Computed values

At the r2SCAN level, Sc3Zr2N4 (R-3m) shows a lightness (L*) of 82, a color coordinate a* of -5, a CIELAB b* of 25 and a C* value in CIELAB color space of 25.
At the r2SCAN level, the cobalt tin antimonide Co4SnSb12 (No. 204) shows a lightness (L*) of 82, a color coordinate a* of -1, a CIELAB b* of -2 and a C* value in CIELAB color space of 2.
At the r2SCAN level, intermetallic Ba2Ag4Ga3Sn (No. 115) shows a lightness (L*) of 85, a color coordinate a* of -4, a CIELAB b* of 9 and a C* value in CIELAB color space of 10.
At the r2SCAN level, As1 Pt1 S1 (No. 198) shows a lightness (L*) of 66, a color coordinate a* of -6, a CIELAB b* of -6 and a C* value in CIELAB color space of 8.